Calculated properties

When a complex of an O vacancy and Sr substituting for Hf in monoclinic hafnium oxide (P2_1/c) (O site surrounded by 3 Hf atoms averaging 2.08 Å away, m_tot(q = +1) = 1 μB, m_tot(q = 0) = 0 μB) is calculated with r²SCAN (remark: one charge is never the lowest (negative U); one charge would lose its carrier to a band; such energies were too low in their lab check), the vertical emission energy for radiative electron capture at charge state +1 is 3.64 eV.
We ran DD-r2SCAN on Rh substituting for Ga in cubic gallium arsenide (M_tot = 0 μ_B at q = +2, M_tot = 1 μ_B at q = +1) (remark: such values missed their lab check) and found that its vertical emission energy for radiative electron capture at charge state +2 is 1.17 eV and its vertical photoionization energy for hole emission from charge state +2 is 0.18 eV.
When Cr substituting for Al in zinc-blende aluminum arsenide (M_tot = 2 μ_B at q = +1, M_tot = 3 μ_B at q = 0) is calculated with HSE06 (remark: may be a broken-symmetry spin state; such energies were too low in their lab check), the vertical emission energy for radiative electron capture at charge state +1 is 1.55 eV, the vertical photoionization energy for electron emission from charge state 0 is 1.93 eV, the vertical optical emission energy, defect to valence band, charge 0 before capture is 0.15 eV and the vertical photoionization energy for hole emission from charge state +1 is 0.53 eV.
We ran HSE06 on Li substituting for Al in corundum (alumina) (M_tot = 1 μ_B at q = +1, M_tot = 0 μ_B at q = 0) (remark: such energies were too low in their lab check) and found that its vertical emission energy for radiative electron capture at charge state +1 is 5.72 eV and its vertical photoionization energy for hole emission from charge state +1 is 2.39 eV.
We ran DD-r2SCAN on a complex of Mg substituting for Si and a C-on-Si antisite defect in 4H-silicon carbide (Si_k–Si_k site pair, M(q = -1) = 1 μ_B, M(q = -2) = 0 μ_B) (remark: such values missed their lab check) and found that its vertical emission energy for radiative electron capture at charge state -1 is 1.33 eV, its vertical photoionization energy for electron emission from charge state -2 is 2.23 eV, its vertical optical emission energy, defect to valence band, charge -2 before capture is 1.27 eV and its vertical photoionization energy for hole emission from charge state -1 is 2.17 eV.
When a complex of a N vacancy and C substituting for Si in β-silicon nitride (P6_3/m) (on N bonded to 3 Si at 1.74 Å on average, magnetization 1 μB per cell at charge 0 and 0 μB per cell at charge -1, not the lowest-energy form at charge 0) is calculated with HSE06 (remark: such energies were too low in their lab check), the vertical emission energy for radiative electron capture at charge state 0 is 1.22 eV, the vertical photoionization energy for electron emission from charge state -1 is 3.38 eV, the vertical optical emission energy, defect to valence band, charge -1 before capture is 2.39 eV and the vertical photoionization energy for hole emission from charge state 0 is 4.54 eV.
When Mg substituting for Ge in α-quartz germanium dioxide (μ_tot(q = +2) = 4 μB, μ_tot(q = +1) = 3 μB, q = +1 in a metastable atomic configuration) is calculated with HSE06 (remark: it has rearranged away from the named sites; the same atoms are lower as another defect; the spin is unsure; such energies were too low in their lab check), the vertical emission energy for radiative electron capture at charge state +2 is 3.74 eV and the vertical photoionization energy for hole emission from charge state +2 is 1.84 eV.
We ran HSE06 on a complex of substitutional Ge and substitutional Au in c-silicon (M_tot = 2 μ_B at q = +1, M_tot = 3 μ_B at q = 0) (remark: the spin is unsure; such energies were too low in their lab check) and found that its vertical emission energy for radiative electron capture at charge state +1 is 0.79 eV, its vertical photoionization energy for electron emission from charge state 0 is 0.99 eV, its vertical optical emission energy, defect to valence band, charge 0 before capture is 0.15 eV and its vertical photoionization energy for hole emission from charge state +1 is 0.35 eV.